crystal	space group	system	functional	remark	result
monoclinic LiTlHgTe$_2$	C2/m	-	N12	-	m$_h$* (harmonic average over directions) 0.500 m_0
tetragonal Ti$_5$AlSn$_2$	I4/mcm	-	MGGAC	-	density of states N(E) averaged over approximately E$_F$ ± 0.4 eV 0.997 states/eV per atom
Co4PtNi	P6/mmm	(11-20) surface, 8.0 Å film	r2SCAN	-	electron work function 4.9 eV
monoclinic Mg$_3$Zn$_{18}$S$_9$P$_2$Te$_{10}$	Cm	pair in the far arrangement	PBEsol	-	theoretical largest energy gap near the Fermi level 0.916 eV; theoretical energy separation between the highest filled and lowest empty states 0.000 eV
cubic Ba$_4$ScNb$_3$O$_{12}$	Im-3m	neutral B interstitial defect (B$_\text{i}$), 40-atom host supercell	r2SCAN	-	density of states N(E) averaged over approximately E$_F$ ± 0.4 eV 0.198 states/eV per atom
(110)-oriented cubic NaRaIrH$_6$ surface	F-43m	5.6 Å thick film	HISS+SOC	-	theoretical bandgap 4.3 eV
(100)-oriented orthorhombic La$_2$Ni$_2$Ga surface	Cmmm	5.9 Å thick film	PBEsol	-	electron work function 3.3 eV
monoclinic SrCaU$_2$O$_8$	P2/m	O-site N (N$_\text{O}$) (site 2 of 4), 1 out of 16	HSE06	doubtful	theoretical largest energy gap near the Fermi level 1.740 eV
WMoTe4	-	sheet	HSE06	-	theoretical largest energy gap near the Fermi level 1.506 eV; theoretical energy separation between the highest filled and lowest empty states 1.506 eV
Y2NiCuC	P4/mmm	neutral C-on-Ni antisite, 30-atom cell, from the pure elements	PBEsol	-	defect formation enthalpy ΔH$_f$ 1.8 eV
(010)-oriented monoclinic Sn$_5$BiSe$_6$ surface	C2/m	6.2 Å thick film	LDA	doubtful	density of states N(E) averaged over approximately E$_F$ ± 0.2 eV 0.251 states/eV per atom
(010)-oriented orthorhombic ZrMoN$_2$ surface	Pnma	7.6 Å thick film	HSE06	-	electron work function 3.8 eV